At the r²SCAN level, cubic HfRhIrSn (space group F-43m, No. 216) shows a R(450 nm) of 45 %, a R(550 nm) of 42 %, a R(633 nm) of 39 % and a R(650 nm) of 38 %.

At the r²SCAN level, tetragonal LaRhPtGa2 (space group P4/nmm, No. 129) shows a R(450 nm) of 54 %, a R(550 nm) of 51 %, a R(633 nm) of 47 % and a R(650 nm) of 49 %.

At the r²SCAN level, hexagonal HfTi2B6 (space group P6/mmm, No. 191) shows a R(450 nm) of 49 %, a R(550 nm) of 55 %, a R(633 nm) of 56 % and a R(650 nm) of 56 %.

According to r²SCAN, tetragonal Pt5Cu4Ga (space group P4/mmm, No. 123) has a R(450 nm) of 56 %, a R(550 nm) of 56 %, a R(633 nm) of 60 % and a R(650 nm) of 61 %.

According to r²SCAN, cubic Ti7TaC8 (space group Fm-3m, No. 225) has a R(450 nm) of 46 %, a R(550 nm) of 45 %, a R(633 nm) of 46 % and a R(650 nm) of 46 %.

At the r²SCAN level, hexagonal Ti4AuZnN2 (space group P-6m2, No. 187) shows a R(450 nm) of 54 %, a R(550 nm) of 51 %, a R(633 nm) of 53 % and a R(650 nm) of 54 %.

At the r²SCAN level, rhombohedral Au6Zn12Sn (space group R-3m, No. 166) shows a R(450 nm) of 78 %, a R(550 nm) of 79 %, a R(633 nm) of 78 % and a R(650 nm) of 78 %.

According to r²SCAN, NbCuZn (space group I4mm) has a R(450 nm) of 53 %, a R(550 nm) of 44 %, a R(633 nm) of 42 % and a R(650 nm) of 46 %.